Calculated properties

PS3Ti (R-3), on the lattice of TiPSe3 / DFT-LDA / density of states N(E) averaged over approximately EF ± 0.2 eV: 0.704 states/eV per atom / spin polarization ratio near the Fermi energy: 4.10 % / maximum atom-resolved spin moment: 0.143 μ_B
ordered NiSi0.25Ge0.75 (Pmn2_1), -1.5% uniaxial strain along [001] / DFT (PBEsol) / density of states N(E) averaged over approximately EF ± 0.4 eV: 0.288 states/eV per atom / uniaxial tensile stress (negative in compression): -1.919 GPa
GeS (R3m) / GW (G0W0 from PBE) (remark: doubtful: the step to a band edge, which was taken from another method's bands, may not hold here) / calculated bandgap: 0.24 eV [measured: GeS (phase not stated): band gap 1.65 eV (direct)]
BiScSTe2, sheet, +1% biaxial strain in its plane / HSE06 hybrid DFT / calculated Eg (direct): 1.398 eV